Computed values

Mo atom inserted into amorphous Nb₂O₅, charge +6, mean over cells' lowest sites
functional: r²SCAN
remark: this method missed its lab check; a learned potential made the glass
d_NN of Mo: 1.69 angstrom

an extra Mo atom in hydrogenated amorphous silicon carbonitride (SiCN:H) with 39% H, charge +1, mean over cells' lowest sites
functional: r²SCAN
remark: this method missed its lab check; the glass is a bond-switching model
d_NN of Mo: 1.73 angstrom